According to r2SCAN+rVV10, RbSnGeCl5 (C2/c) has an energy above hull of 95 meV/atom, a cohesive energy of 3.21 eV/atom, a density of 3.00 g/cm³ and a formation energy with spin-orbit coupling of -1.341 eV/atom.
According to r2SCAN+rVV10 shifted to the HSE06 gap, Ca4Cl8Hg (C2/m) has an onset of direct absorption at 1 per μm of 4.51 eV, a theoretical onset above band gap of 0.01 eV, an onset of direct absorption at 10 per μm of 4.56 eV, a direct absorption at 589 nm of 0.00 per μm and an efficiency of an ideal solar cell 0.5 μm thick by direct absorption of 0.0 %.